According to DFT (r2SCAN), LiMnCuAl in F-43m has a calculated band gap of 0.00 eV.

According to DFT (r2SCAN), a (10-10)-oriented surface of hexagonal dysprosium tantalum nitride (DyTaN2) in P6_3/mmc has a surface energy of 2.12 J/m².